Simulation summary

rev-vdW-DF2 run on pristine Mo(110), band of the symmetric Mo-C stretch of CH2 bonded to C and three Mo (mixed with the skeletal bend at CH2 bonded to C and three Mo; skeletal bend at Mo bonded to C and 10 Mo; one mode per cell) at the reacting site before the step Et* → CH2=CH2* + H* (earlier: Et is adsorbed alone), 1.1 nm² cell (remark: not checked against measurements) finished: infrared intensity per cell for polarization perpendicular to the surface = 0.0 km/mol
LDA + Landauer transport run on Co_Al at the Σ11 (113)[1-10] STGB in L1₂ Al₃Sc, 0.9 solute atoms per nm² (remark: the same calculation in r2SCAN missed its lab check on pure metals' clean boundaries; the solute hardly binds there; the solute's site lies off the boundary plane; what a magnetic solute adds depends strongly on the functional; the functionals differ on the solute's moment; may not be converged; its magnetic state is unsure) finished: spin-up RA product = 3.66 fΩ m², spin-down specific resistance = 3.66 fΩ m²
HSE06 on r²SCAN geometries run on amorphous In-Ga-O with In:Ga = 1:1, O atom (bonded to 2 In and 1 Ga; 2.63 Å from the defect) at interstitial H (charge -1; as a hydroxyl; nearest metals Ga at 2.4 Å, In at 2.5 Å, In at 2.6 Å, Ga at 2.6 Å and Ga at 2.8 Å) (remark: such values missed their lab check; a learned potential made the glass; it may ionize in a larger cell; metals trap two of the electrons, and in HSE06 such forms are almost never as stable as charge +1; includes a lasting rearrangement of the glass) finished: ¹⁷O QCC (C_Q) = 3.14 MHz
DD-RSH-CAM run on HfSiO₄ (I4₁/amd), Ag substitutional on Si (remark: less sure for a partly filled d or f shell) finished: trap level E_t − E_v (1+/1−) = 2.90 eV, trap depth E_c − E_t (1+/1−) = 5.99 eV, trap level E_t − E_v (1−/2−) = 3.69 eV, trap depth E_c − E_t (1−/2−) = 5.21 eV, trap level E_t − E_v (2−/3−) = 5.29 eV, trap depth E_c − E_t (2−/3−) = 3.60 eV
r²SCAN on r²SCAN+rVV10 geometries run on p(2×2)-O/Ir(111) (0.25 ML, fcc hollow), intact adsorbed SnCl4, coverage 0.98 per nm² (remark: at best metastable, as a reacted form is lower) finished: Φ_(surface+adsorbate) = 6.32 eV
r²SCAN with a full core hole run on a-In–Ga–Zn–O with cation ratio In:Ga:Zn = 1:1:2, O atom (neighbours Ga at 1.92 Å (which has 4 O), Ga at 1.99 Å (4 O), In at 2.10 Å (5 O), Zn at 2.32 Å (4 O); 3.8 Å from the defect) at an O vacancy (charge +2; the missing O was bonded to 2 Ga and 1 Zn; nearest metals Zn at 1.9 Å, Ga at 2.2 Å, Zn at 2.5 Å, Zn at 2.6 Å and Ga at 2.9 Å), 1 eV broadening, energy scale calibrated to ZnO's measured peak (remark: such values missed their lab check; a learned potential made the glass; includes a lasting rearrangement of the glass) finished: leading-edge position of the O K-edge XAS at σ_abs = 0.25 Mb = 532.33 eV, centre of gravity of the oxygen K-edge X-ray absorption spectrum over 528–548 eV = 538.30 eV, energy of the 1st of 3 peaks in the oxygen K-edge X-ray absorption spectrum = 534.3 eV, absorption peak position E_peak at the O K edge (peak 2 of 3) = 537.9 eV, oxygen K-edge NEXAFS peak position (3rd peak out of 3) = 543.5 eV
r²SCAN run on O_i in a-In-Ga-Zn-O (In:Ga:Zn = 2:1:3), charge -2, as an oxide ion, with O bonded to Zn at 1.90 Å, Ga at 1.91 Å, Zn at 1.95 Å, Zn at 2.09 Å (remark: a learned potential made the glass) finished: ω_max of the defect (harmonic, host fixed) = 561 cm-1, AIM charge q(O) of that atom = -1.31 e
rev-vdW-DF2//r²SCAN+rVV10 run on Si₀.₅Ge₀.₅(100)-(2×1) slab with every dimer atom bonded to a single Cl, etch step Cl2(g) → 2 Cl (together on the site's own Si), with the surface's Ge-Si (the named bond) and Si-Cl parted, and Ge-Cl formed (the first reaction of Cl2 near the Si-Ge back bond of (*Ge)(*Si)SiCl2; once the site has reacted with 1 Cl2), 1.22 nm² cell (remark: not checked against measurements; includes the strain of a crowded layer; one random arrangement of the alloy) finished: adsorption energy of the reactant in the initial state, negative when bound = -0.19 eV, ΔE from the separated reactants to the product = -1.90 eV